Computed values

At the r²SCAN level, CuFeO(AsO4) (C2/c) shows a maximum magnetic moment on an individual atom of 3.89 μ_B, a μ_0M_s of 0.00 T and a FM stabilisation energy against the most favourable competing order of -72.7 meV per magnetic atom.